Simulation summary

MoRuGe, (11-20)-oriented slab, about 8 Å thick (on the ordered crystal's own axes); HSE06; work function Φ: 4.56 eV
(100)-oriented YNiCuSi2 surface in I-4m2, tetragonal, 9.8 Å film; r2SCAN+rVV10; work function Φ: 4.37 eV
(110)-oriented CrIr5 surface in P4/mmm, tetragonal, 3.8 Å film; PBEsol; work function Φ: 5.56 eV
(010)-oriented zirconium monogermanide surface in Cmcm, orthorhombic, 5.0 Å film; PBEsol; work function Φ: 3.55 eV
(110)-oriented Sr4Ca3 surface in I4/mmm, tetragonal, 9.7 Å film; PBEsol; work function Φ: 2.62 eV
(010)-oriented La2AgF8 surface in C2/m, monoclinic, 5.6 Å film; PBEsol; work function Φ: 5.76 eV
HfPt2Si2 in I4/mmm, (100) surface, 7.9 Å film; TASK; work function Φ: 4.54 eV
(10-10)-oriented Hf2Zr7 surface in P-62m, hexagonal, 7.5 Å film; HSE06; work function Φ: 4.12 eV
Mg2AuAg, (110)-oriented slab, about 9 Å thick, with Cd for the outermost Ag; PBEsol (remark: doubtful: the k-mesh, or the interpolation on it, may be too coarse); work function Φ: 4.16 eV
platinum dialuminide, (311)-oriented slab, about 7 Å thick, with Ni for the outermost Al; SOGGA; work function Φ: 4.21 eV
(010)-oriented HfNb2TiO8 surface in Imm2, orthorhombic, 10.1 Å film; HISS (remark: doubtful: a label or description may not fit the structure that was computed); work function Φ: 4.41 eV
(010)-oriented YSc5S6 surface in C2/m, monoclinic, 5.5 Å film; r2SCAN+SOC; work function Φ: 2.83 eV
(110)-oriented RuNi3Al4 surface in P4/mmm, tetragonal, 8.3 Å film; r²SCAN; work function Φ: 4.84 eV
(100)-oriented V7Sn surface in I4/mmm, tetragonal, 10.6 Å film; HSE12s; work function Φ: 4.47 eV
Bi2Sb2S3Se3, Si_Sb center (6-fold site) in a sheet, 1 in 12; LDA (remark: doubtful); work function Φ: 4.55 eV
(110)-oriented full-Heusler MnRu2Sn surface, 4.3 Å film; r²SCAN (remark: not the ground state; doubtful); work function Φ: 4.36 eV
(001)-oriented Ti3Ni2Si4 surface in C2/m, monoclinic, 13.6 Å film; v2-sregTM; work function Φ: 3.91 eV
Sc4Co2Au, (0001) film, about 14 Å thick (on the ordered crystal's own axes), with Zr for the outermost Sc; PBEsol; work function Φ: 2.82 eV
(110)-oriented BaPt3As surface in Cmcm, orthorhombic, 10.9 Å film; r2SCAN+SOC; work function Φ: 3.49 eV
(100)-oriented Mn3Ga2Al surface in Cmmm, orthorhombic, 5.7 Å film; PBEsol; work function Φ: 4.57 eV
(100)-oriented Pt2Cu5Ge surface in Pbam, orthorhombic, 10.5 Å film; PBEsol; work function Φ: 4.74 eV
(10-10)-oriented rhenium trioxide surface in P6/mmm, hexagonal, 15.4 Å film; LDA; work function Φ: 6.87 eV [lab value: ReO3 (Pm-3m): work function 6.75 eV (film, polycrystalline)]
ScGaAl, (001)-oriented slab, about 8 Å thick (on the ordered crystal's own axes); PBEsol; work function Φ: 3.39 eV
(101)-oriented La4Sc surface in I4/mmm, tetragonal, 10.7 Å film; r2SCAN+SOC; work function Φ: 2.87 eV
(10-10)-oriented Ti6In2N surface in P-3m1, trigonal, 20.4 Å film; HSE12s; work function Φ: 4.21 eV
LaIr2B2C in I4/mmm, (100) surface, 5.8 Å film; r²SCAN; work function Φ: 4.17 eV
Fe3Pt2, (001)-oriented slab, about 9 Å thick ({100} on the underlying cubic axes), with Mn for the outermost Fe; r²SCAN; work function Φ: 4.25 eV
Sr2NiCu, (10-10)-oriented slab, about 7 Å thick (on the ordered crystal's own axes), with Ag for the outermost Cu; HSE06; work function Φ: 2.76 eV
(010)-oriented Sc6SiTe5 surface in C2/m, monoclinic, 12.2 Å film; PBEsol; work function Φ: 3.45 eV
BaPd2Ge in R-3m, (11-20) surface, 8.7 Å film; r²SCAN; work function Φ: 3.18 eV
(001)-oriented Ca8PtIn2 surface in C2/m, monoclinic, 20.2 Å film; PBEsol; work function Φ: 3.02 eV
(100)-oriented Ti2Nb3N5 surface in C2/m, monoclinic, 10.2 Å film; r2SCAN+SOC; work function Φ: 3.17 eV